Calculated properties

r²SCAN+rVV10 gives Rh₃Mg₅ in I4/mmm a formation energy of -0.39 eV per atom.
r²SCAN+rVV10 gives Er2CuAl in P4/mmm a shear modulus of 44 GPa and a Young's modulus of 110 GPa.
HSE predicts that YSb₃Te₆ in P2₁/m has a theoretical least direct gap of 0.80 eV and a theoretical band gap with spin-orbit coupling of 0.51 eV.
HSE predicts that Zn₂₆HgO₂₇ in F4̄3m has a theoretical band gap with spin-orbit coupling of 2.09 eV, a density of 5.92 g/cm³ and an energy above competing phases of 25 meV/atom.
r²SCAN+rVV10 predicts that Nb₂P₃O₁₂ in R3̄c (remark: the magnetic order is undecided) has a largest atomic moment of 0.25 μB, a magnetisation of 0.05 T, a size of the spin polarisation at Fermi level of 100 % and a lead of parallel spins over the best other order of 3 meV per magnetic atom.
r²SCAN predicts that YNaSe₂ in R3̄m has a magnetic moment of 0.00 μB per atom.
r²SCAN predicts that calcite-type cobalt(II) carbonate has a shear modulus of 61 GPa and a Young's modulus of 158 GPa.
r²SCAN predicts that interstitial O (Oᵢ) in Fe₃MnSi₄ in R3 has a binding energy of one added O atom of 0.09 eV, a volume that one added O atom takes up of 13.7 Å³ and a change of the cell's net moment with one O atom added of 0.82 μB.